Computed values

- ScNiP (scandium nickel phosphide) [#62], (101) surface plane, no spin: r2SCAN E_surf 1.67 J m-2
- Cr3B2 [P4/mbm], (201) surface: r2SCAN E_surf 2.97 J m-2
- MoRu3 [P63/mmc], (10-10) surface: r2SCAN E_surf 2.73 J m-2
- ordered Mg0.5Zn0.5SnAs2 (211) [#82]: r2SCAN E_surf 0.69 J m-2
- TiNbOs intermetallic [#63], (031) surface plane: r2SCAN E_surf 3.02 J m-2
- Bi11F36Sb (100) [#5]: r2SCAN E_surf 0.45 J m-2
- MgCu3Au4 intermetallic [#139], (100) surface plane: r2SCAN E_surf 1.17 J m-2
- AsCa3N (010) [#62]: r2SCAN (remark: may be polar) E_surf 1.11 J m-2
- NbVC2 (niobium vanadium carbide) [#166], (10-14) surface plane: r2SCAN E_surf 1.39 J m-2
- Hf3Zr2N4 (hafnium zirconium nitride) [#12], (001) surface plane: r2SCAN E_surf 2.24 J m-2
- ZrTaN2 (zirconium tantalum nitride) [#123], (210) surface plane: r2SCAN+rVV10 E_surf 2.11 J m-2
- half-Heusler PdSbY (100): r2SCAN (remark: may be polar) E_surf 1.15 J m-2
- CaLa2PtO6 (calcium lanthanum platinum oxide) [#14], (001) surface plane: r2SCAN+rVV10 (remark: may be polar) E_surf 1.81 J m-2
- FeCo4Ga3 intermetallic [#123], (103) surface plane: r2SCAN E_surf 1.96 J m-2
- HfRhCu2 [F-43m], (221) surface: r2SCAN+rVV10 E_surf 2.16 J m-2
- Fe3Pd8 intermetallic [#65], (111) surface plane: r2SCAN E_surf 1.86 J m-2
- CuAu intermetallic [#74], (011) surface plane: RPBE E_surf 0.91 J m-2
- Ge3P16Si4Zn8Zr (114) [#82]: r2SCAN E_surf 0.95 J m-2
- Hf3ZrO (hafnium zirconium oxide) [#146], (11-23) surface plane: r2SCAN E_surf 2.07 J m-2
- ScFeCo2 [R-3m], (10-14) surface: r2SCAN E_surf 2.25 J m-2
- RaF2 [Fm-3m], (111) surface: r2SCAN E_surf 0.31 J m-2
- Zr6Co16Ge7 [Fm-3m], (100) surface: r2SCAN E_surf 2.02 J m-2
- In7P8S8ScZn8 (111) [#1]: r2SCAN E_surf 0.69 J m-2
- CuCdAlTe3 (copper cadmium aluminum telluride) [#9], (101) surface plane: r2SCAN E_surf 0.33 J m-2
- HfTi5N5 (hafnium titanium nitride) [#12], (201) surface plane: r2SCAN E_surf 2.10 J m-2
- GeHfO4 (310) [#141]: r2SCAN E_surf 1.25 J m-2
- IrZn3 intermetallic [#221], (211) surface plane: r2SCAN E_surf 1.33 J m-2
- Cu2Se3SnTeZn (10-1) [#8]: r2SCAN E_surf 0.40 J m-2
- Y5Si4 (yttrium silicide) [#64], (401) surface plane: r2SCAN E_surf 1.29 J m-2
- HfNb6Mo2 [C2/m], (203) surface: r2SCAN E_surf 2.36 J m-2
- antiperovskite CNi3Zn (100), no spin: r2SCAN E_surf 1.67 J m-2
- O2TeY2 (105) [#139]: r2SCAN E_surf 0.83 J m-2